Calculated properties

orthorhombic Al₅Pd₃Ru₃Sn (space group Cmm2, No. 35), biaxial ε∥ = +0.5%, (001) plane by r²SCAN → first-shell Al bond distance (max.) 3.197 Å, perpendicular strain ε⊥ along the (001) normal -0.418 %